Simulation summary

otherwise hydrogen-terminated Si(111) surface, band of the symmetric Si-H stretch of SiH3 bonded to Si (one mode per cell) at the reacting site after the step SiH4(g) → SiH3* + H* (at two neighbouring top atoms (bare Si and bare Si)), cell area 1.2 nm²
functional: DFT (PBEsol)
remark: not checked against measurements; the product may have lower forms
surface-normal component of the infrared intensity per cell: 20 km/mol